We ran r²SCAN on Cs₂K(CO₃)F (space group C2) and found that its calculated E_gap is 4.29 eV.
We ran r²SCAN on Ba3Ti2O7 (space group I4/mmm) and found that its calculated E_gap is 2.29 eV.
When SrLa₂Te₄ (space group I4̄2d) is calculated with G0W0 with spin-orbit coupling, the calculated E_gap is 2.05 eV.
We ran HSE06 on LuBi₃O₆ (space group R3̄) and found that its calculated E_gap is 3.45 eV.
When Sr₃Cu₂Fe₂O₅S₂ (space group I4/mmm) is calculated with HSE06, the calculated E_gap is 2.32 eV.
We ran r²SCAN+rVV10 on Pb₆S₅ (space group C2/m) and found that its calculated E_gap is 0.00 eV.
We ran HSE06 on NaScCl₄ (space group Pbcn) and found that its calculated E_gap is 5.31 eV.
When Mg(OH)F (space group Pnma) is calculated with r²SCAN, the calculated E_gap is 5.73 eV.